Computed values

When the band of the bend of OH bonded to Si (mixed with the Si-O stretch of OH bonded to Si; one mode per cell) at the reacting site before the step O-SiH3* + H2O → O-SiH2(OH)* + H2 (earlier: SiH3(NiPr2) binds at O-H and loses NiPr2 as HNiPr2) on α-cristobalite SiO2(101) with 4.9 single silanols per nm² (1.6 nm² cell) is calculated with r2SCAN+rVV10 (remark: not checked against measurements), the IR intensity per cell with the field normal to the surface is 59 km/mol. We ran optB88-vdW//rev-vdW-DF2 on O2/Ir(111) with 3.1 acac nm⁻² preadsorbed (1.61 nm² cell, acac: acetylacetonate) (remark: the same calculation in rev-vdW-DF2 missed its lab check on clean surfaces; the layer rearranges into a lower form than its reference; an adsorbed state may be short-lived; the layer has a lower arrangement that the search missed; the search may have missed a lower arrangement of the layer) and found that its adsorption energy ΔE_ads (exothermic negative) is -1.49 eV. When a phosphorus-for-nitrogen substitution in beta-silicon nitride (3-fold Si-coordinated N site, mean distance 1.74 Å, total magnetic moment 1 μB for q = +1 and 0 μB for q = 0, metastable configuration for q = +1) is calculated with r²SCAN (remark: one charge is never the lowest (negative U); one vibration describes it poorly; from an extrapolated curve; such barriers missed their lab check, and real ones can be far lower), the classical activation energy for hole capture at charge 0, from the CC diagram is 0.13 eV and the ΔEb for h⁺ capture (Marcus), initial charge state 0 is 0.12 eV. When the Mg–I pair (neutral atoms, isolated) (lowest state identified, atoms colliding head-on, vs. initial relative kinetic energy) is calculated with scalar-relativistic LDA (remark: not checked against measurements), the r_min at 1 eV is 1.920 Å, the r_min at 3 eV is 1.821 Å, the r_min at 10 eV is 1.615 Å, the r_min at 30 eV is 1.341 Å, the r_min at 100 eV is 1.022 Å and the r_min at 300 eV is 0.780 Å. We ran HSE06 (relaxed in HSE06) on substitutional F at the O site in low-density amorphous InGaZnO4 (ρ = 5.24 g/cm³) (on a threefold O site with Ga (1.80, 1.87 Å) and Zn (1.95 Å) neighbors in the defect-free host, Fermi energy at the conduction band edge, with respect to ½F2 and ½O2) (remark: a learned potential made the glass; not checked against measurements; one site in one model) and found that its defect formation energy, q = +1 is -0.57 eV. We ran PBE0-D3(BJ)//ωB97X-D3(BJ) on the gas-phase dissociative electron attachment e⁻ + SiF2(OEt) → SiF(OEt)⁻ + F (remark: not checked against measurements) and found that its thermodynamic threshold (T = 0 K) is 4.38 eV. We ran r2SCAN-D4//ωB97X-D3(BJ) on gas-phase B(SH)⁺ production via e⁻ + B(SH)2 → B(SH)⁺ + SH + 2e⁻ (remark: not checked against measurements) and found that its thermodynamic threshold (T = 0 K) is 12.61 eV. We ran scalar-relativistic r2SCAN on an isolated pair of neutral As and Rh atoms (lowest electronic state found) and found that its highest occupied molecular orbital (HOMO) energy at r = 0.7 Å is -4.78 eV, its highest occupied molecular orbital (HOMO) energy at r = 0.8 Å is -5.05 eV, its highest occupied molecular orbital (HOMO) energy at r = 0.9 Å is -4.98 eV, its highest occupied molecular orbital (HOMO) energy at r = 1 Å is -4.76 eV, its highest occupied molecular orbital (HOMO) energy at r = 1.1 Å is -4.26 eV and its highest occupied molecular orbital (HOMO) energy at r = 1.2 Å is -4.06 eV. When a tantalum-for-germanium substitution in cristobalite-like germanium diselenide (space group No. 122) is calculated with HSE06 (remark: this method missed its lab check), the q_max (stable charge states) is 1 e and the lowest value of q among the stable charge states is -2 e. When a C atom (in C6H18HfN3; bonded to 3 H and N; one of 6 alike) of the adsorbed product of the step O-H* + Hf(NMe2)4 → O-Hf(NMe2)3* + HNMe2 on hydroxylated MgO(111) (13.1 bridging OH/nm²) (coverage = 1.09/nm2) is calculated with HSE06 ΔSCF on r2SCAN+rVV10 geometries (remark: its lab check passed, but had no case like this; the product may have lower forms), the C 1s BE (vs. E_vac of the adsorbate-free surface, one-point calibration to experiment) is 288.23 eV. We ran rev-vdW-DF2 on Ru(PF3)5 on Ru(0001) with 2.5 preadsorbed I atoms per nm² (slab area 1.59 × 10⁻¹⁴ cm² per cell) (remark: this method missed its lab check on clean surfaces; the layer has a lower arrangement that the search missed; the search may have missed a lower arrangement of the layer) and found that its adsorption energy ΔE_ads (exothermic negative) is -0.68 eV and its E_ads − E_ads(clean surface), positive if weaker is -0.17 eV. When the reaction [C6H5N]H* + AlEt3 → [C6H5N]AlEt2* + C2H6 (AlEt3 = triethylaluminium) at a full inhibitor layer of aniline (bound by aniline → C6H6N* + ½ H2; 2.6 per nm²) on bare (110) face of molybdenum (1.54 nm² slab cell, gas phase at 10 Pa) is calculated with transition-state theory on optB88-vdW//r2SCAN+rVV10 (remark: not checked against measurements; with estimated vibrations), the kB T² d ln k/dT for the reaction from the adsorbed state at 250 °C is 1.19 eV, the log10(k/s⁻¹) from the adsorbed state at 250 °C is 1.6, the log10(k_rev/s⁻¹) at 250 °C is -2.1, the Ea,des of the gaseous product at 250 °C (Arrhenius) is 0.39 eV, the lg(k_des/s⁻¹) for gaseous product desorption, T = 250 °C is 11.5 and the log10 of the reactive uptake coefficient at 250 °C is -6.7. We ran r²SCAN on Ru in fcc Cu at the Σ = 11 symmetric tilt boundary, GB plane (332), rotation axis [1-10] (solute concentration at the boundary of 1 atom/1.20 nm²) (remark: this method missed its lab check) and found that its E_seg at the most favorable segregation site, relative to a substitutional site in bulk Cu (negative if bound) is -0.06 eV. We ran ωB97M(2) with measured sublimation enthalpies and rev-vdW-DF2's formation energy of the solid on the reaction Mo(N(CH3)2)4(g) + Si2H6(g) → MoSi2(s) + 4 HN(CH3)2(g) + H2(g) (remark: the same calculation in ωB97M-V missed its lab check) and found that its reaction enthalpy ΔH at T = 298 K is -3.97 eV. When electron-impact cracking of SnOCl gas to SnCl⁺ + O + 2e⁻ is calculated with CCSD(T)//ωB97X-D3(BJ) (remark: not checked against measurements), the thermodynamic threshold (T = 0 K) is 10.50 eV. When phosphorus-doped 4H-SiC (P6_3mc) containing 1.0×10²¹ cm⁻³ of substitutional P_Si (2.08% of that sublattice) (neutral dopants periodically arranged on quasi-cubic sites (4 C neighbors, symmetry 3m), undoped lattice constants from r2SCAN, SOC omitted) is calculated with TASK on r2SCAN geometries (remark: the same calculation in HSE06 missed its lab check; another form is close in energy, and other methods may prefer it), the Fermi energy measured from the top of the valence band is 3.301 eV, the electron effective mass from the plasma frequency is 0.423 m0 and the intraband plasma frequency is 1.81 eV. We ran r2SCAN + harmonic transition-state theory on nitrogen interstitial migration in orthorhombic titanium disilicide (TiSi2) (space group No. 70) (shortest axis a, longest axis c, along the direction of highest diffusivity, [010]) (remark: not checked against measurements) and found that its log10 diffusivity (m²/s, T = 100 °C) is -19.7, its log10 diffusivity (m²/s, T = 400 °C) is -13.7, its log10 diffusivity (m²/s, T = 800 °C) is -10.9, its activation energy for diffusion from the Arrhenius slope at 400 °C is 1.00 eV and its log₁₀ of the diffusivity prefactor in m²/s at 400 °C is -6.2. We ran PBE0-D3(BJ) on the gas-phase reaction Zr(NMe2)3(NEt2) → Zr(NHEt)(NMe2)3 + C2H4 (remark: not checked against measurements) and found that its enthalpy of activation at 298 K (one step) is 263.7 kJ/mol and its activation entropy ΔS‡ at T = 298 K and p = 1 bar for a single step is -4 J/(mol K). When the gas-phase dissociative ionization e⁻ + MoClBr → MoCl⁺ + Br + 2 e⁻ is calculated with PBE0-D3(BJ)//ωB97X-D3(BJ) (remark: not checked against measurements), the thermodynamic threshold (T = 0 K) is 11.46 eV. We ran r2SCAN ΔSCF on r2SCAN+rVV10 geometries on a surface Rh atom (bonded to 9 Rh, and to B of the adsorbate; level with the adsorbate-free surface's top heavy atom; one of 2 alike) beside reacted BCl3 (split into BCl2 (on Rh) and Cl (on Rh)) on bare Rh(111) (coverage 1.01 per nm²) (remark: its lab check passed, but had no case like this; other products may be lower) and found that its Rh 3d5/2 core-level binding energy relative to EF (calibrated against one experimental peak) is 306.85 eV, its Rh 3d5/2 relative binding energy (substrate line set to zero) is -0.37 eV, its initial-state contribution to the Rh 3d5/2 core-level shift relative to the substrate peak is -0.58 eV and its Rh 3d5/2 core-level shift from the substrate line (final-state part only) is 0.21 eV. We ran RPBE on r2SCAN geometries on an interstitial gold atom in trigonal ditantalum nitride (Ta2N) (space group No. 162) (remark: not checked against measurements) and found that its heat of solution of Au from bulk gold is 7.11 eV. When SiH4/Cl/Si0.5Ge0.5(100)-(2×1) with 1 ML Cl, i.e. one Cl per surface dimer atom (undissociated, 0.82 molecules/nm²) is calculated with HSE06-D3//r2SCAN+rVV10 (remark: not checked against measurements; one random arrangement of the alloy), the adsorbate binding energy Eb (more negative = stronger binding) is -0.18 eV. When polar orthorhombic (Pca21) HfO2 with Y on 12.5% of the cation sites and compensating vacancies on 3.12% of the O sites ((111) film at +2% biaxial strain, one quasi-random Hf28Y4O62 cell, single domain, axis 1 the long one and 3 along the polarization as counted from fluorite) is calculated with PBEsol (remark: not checked against measurements), the stiffness matrix element C11 is 260 GPa, the stiffness matrix element C22 is 353 GPa, the stiffness matrix element C33 is 360 GPa, the stiffness matrix element C23 is 115 GPa, the stiffness matrix element C13 is 79 GPa and the stiffness matrix element C12 is 106 GPa. When the gas-phase ion-pair formation e⁻ + tmeda → CH2NMe2⁺ + CH2NMe2⁻ + e⁻ (parent molecule: tetramethylethylenediamine) is calculated with r2SCAN-D4//ωB97X-D3(BJ) (remark: not checked against measurements), the thermodynamic threshold (T = 0 K) is 8.73 eV.